| compound | system | method | remark | energy barrier from the adsorbed reactants to the transition state [eV] | TS energy relative to isolated reactants [eV] | transition-state energy relative to the adsorbed products [eV] | effective activation energy E_a,eff (largest rise from any state to any subsequent state, desorption included) [eV] |
|---|---|---|---|---|---|---|---|
| α-cristobalite SiO2 cut along the (101) plane and hydroxylated to 4.9 Q³ Si–OH groups per nm² | etch step (*O)SiF3 + CF4(g) → *OCF3 + SiF4(g) (CF4 breaking the last Si-O back bond; once the site has reacted with 2 HF), 1.63 nm² surface cell | HSE06-D3(BJ)//r2SCAN+rVV10 | r2SCAN+rVV10 missed its lab check on barriers | 3.30 | 3.16 | 3.19 | 3.30 |